DFT results

| Crystal | System | Method | Remark | Change in the same atom's Si 2p binding energy on introducing the defect [eV] |
|---|---|---|---|---|
| SiO₂/4H-SiC stack with (0001) and (000-1) interfaces | Si atom (bonded to 1 H at 1.46 Å and 3 C at 1.87 to 1.92 Å; bonded to the added H; 0.8 Å into the 4H-SiC from the interface at the Si face (0001) of 4H-SiC) at an O vacancy with added 2 H (charge 0; 1.0 Å into the amorphous SiO2 from the interface at the Si face (0001) of 4H-SiC) in a stack | r2SCAN ΔSCF on HSE06 geometries | atoms' shifts narrowly missed their lab check; one small model of the interface; the frozen core made Si's shifts 12% too large in test molecules | -0.83 |